DFT (LDA) run on polar orthorhombic (Pca21) Hf0.5Zr0.5O2 with Ce on 6.25% of the cation sites, (111) film at +2% biaxial strain, one quasi-random Hf15Zr15Ce2O64 cell (remark: not checked against measurements) finished: lattice parameter a = 5.256 angstrom, b-axis lattice parameter = 5.071 angstrom, cell parameter c = 5.077 angstrom
ωB97M-V//r²SCAN+rVV10 run on fluorinated m-ZrO2(-111) with 18.0 F/nm², reaction ZrI3* + F* → Zr vacancy + ZrFI3(g) at a top Zr atom (originally bonded to already come out onto the surface, 6.4 Å from its site, and has 6 F), for a reconstructed variant of the surface, lateral cell area 1.33 nm² (remark: not checked against measurements; the surface has many rebuilt forms, and lower ones may exist; the surface is metastable, as it has a lower form) finished: desorption energy of the etching product = 2.43 eV
rev-vdW-DF2 run on B2H6 adsorption complex on clean Ta(110), coverage 0.81 per nm², reacted: split into 2 × BH2 (on Ta) and 2 × H (on Ta), 4 B-H bonds opened finished: shortest B-Ta bond length between adsorbate and surface = 2.29 angstrom
DD-PBE0 on HSE06 geometries run on GaN, Ni replacing Ga, charge 0, spin 3/2, about C3v symmetry, nucleus: Ga with 4 N at 1.95 Å, 5.18 Å from the atom with the most spin finished: nuclear quadrupole coupling constant (NQCC) of gallium-69 = 1.75 MHz, ∫(ρ↑ − ρ↓) dV over the atom's Voronoi cell = -0.001 electrons
scalar-relativistic Hartree-Fock run on Be–La pair (neutral atoms, isolated), state: lowest found, energy reference: free atoms (remark: not checked against measurements) finished: interaction energy at a separation of 0.125 Å = 10293.1 eV, interaction energy at a separation of 0.15 Å = 7510.9 eV, interaction energy at a separation of 0.2 Å = 4376.5 eV, interaction energy at a separation of 0.25 Å = 2726.2 eV, interaction energy at a separation of 0.3 Å = 1800.1 eV, interaction energy at a separation of 0.35 Å = 1255.2 eV
hybrid DFT (HSE06) run on hexagonal La2O3 (space group P-3m1), interstitial Li (remark: a lower state may be missing; a less sure level; may be too shallow; r2SCAN misplaces the host's 4f levels; the carriers may be the host's own; the host's gap may be too narrow; this method missed its lab check) finished: (+/0) thermodynamic transition level above the valence band edge = 4.81 eV, (+/0) thermodynamic transition level below the conduction band edge = 0.47 eV
r²SCAN+rVV10 run on adsorbed HfI4 on unpassivated Si(100) with a p(2×2) buckled-dimer reconstruction, molecular adsorbate, areal density 0.85 nm⁻² finished: Bader charge on the adsorbate (net, positive for electron loss) = -0.23 e, vacuum level shift upon adsorption = 0.25 eV
r²SCAN on r²SCAN+rVV10 geometries run on bare NiAl (110) substrate, Si atom (bonded to H and N, and to 2 Ni of the surface) of intact adsorbed SiH3(NEt2), adsorption density 1.08 nm⁻² finished: Bader charge on Si in the ground state = 1.98 e, final-state Bader charge of Si, including the core-hole charge = 0.90 e, change in adsorbate Bader electron population from the ground state to the core-hole state (overestimates electron transfer) = 1.61
DFT (r2SCAN) run on monoclinic (P21/c) ZrO2 with Ca on 3.12% of the cation sites and Ta on 6.25% of the cation sites, stress-free, one quasi-random Zr29Ta2CaO64 cell (remark: not checked against measurements) finished: calculated bandgap (counting any defect levels) = 4.0 eV
ωB97M-V/SMD//B3LYP-D4 run on sixth transition state in the aqueous cleavage of the Si-N bond of Si(NH2)3-NHSi(CH3)3 (a cluster model of SiCN) by acid hydrolysis with H3O⁺, 3 further explicit waters, etchant at 1 mol/L, associative path; at this point: Si-N breaks (remark: the vibrations don't confirm a saddle) finished: Wiberg bond order (WBO) of the silicon–nitrogen bond to the leaving group = 0.04, IAO-derived charge of the silicon center = 1.82 e, leaving N atom charge (IAO) = -1.01 e
r²SCAN + Boltzmann transport with a constant mean free path run on Pd15P2 (space group R-3), after r2SCAN structural relaxation (remark: this method missed its lab check; the mean Hall coefficient's sign depends on the scattering that is assumed; the bands' parts of the mean Hall coefficient nearly cancel, so unequal scattering could change even its sign) finished: low-field Hall coefficient R_0 for H ∥ a at T = 295 K = 0.955 ×10⁻¹⁰ m³/C, ordinary Hall coefficient R_0 in the low-field limit (T = 295 K, H ∥ c, negative for electrons) = -1.51 ×10⁻¹⁰ m³/C, direction-averaged ordinary low-field Hall coefficient R_H at 295 K (negative for electrons) = 0.132 ×10⁻¹⁰ m³/C
DFT (r2SCAN) run on bcc Mo(211) capped with a thin melt-quenched TiN layer, 44×10¹⁴ atoms/cm² in the layer, 2-sample average, 146 Å² lateral cell (remark: a learned potential made the layer) finished: average Mo–N bond length between deposited atoms and the substrate = 2.13 angstrom, average Mo–Ti bond length between deposited atoms and the substrate = 3.01 angstrom
r²SCAN+rVV10 run on SiMe3(NMe2) adsorbed on hydroxylated α-Al2O3(0001), with 15.3 bridging OH per nm², molecular adsorbate, areal density 0.73 nm⁻² (remark: not checked against measurements) finished: adsorption energy E_ads (negative = exothermic) = -0.82 eV
ωB97M-V//ωB97X-D3(BJ) run on gaseous FeBr(CO), name: bromo(carbonyl)iron (remark: spin-contaminated) finished: ΔE_relax (anion, neutral geometry → anion geometry) = -0.20 eV
hybrid DFT (HSE06) run on 4H-SiC (space group P63mc), Ti replacing Si, 4H, Si(k) site, neutral charge state (remark: from a small supercell, whose images affect the defect strongly) finished: radial distance R of the 3 nearest C atoms from Ti = 1.98 angstrom, harmonic titanium–carbon stretch constant for the 3 closest carbon atoms = 12.6 eV/Å², distance between Ti and its 4th closest C neighbour = 2.02 angstrom, Ti–C stretching force constant for the 4th nearest C atom = 11.0 eV/Å²
PBE0-D3(BJ) run on gas-phase reaction AlH2(NHMe) → AlH + MeNH2 (remark: not checked against measurements) finished: enthalpy of reaction at 298 K = 214.8 kJ mol⁻¹, ΔS of reaction at T = 298 K and p = 1 bar = 136 J/(mol K)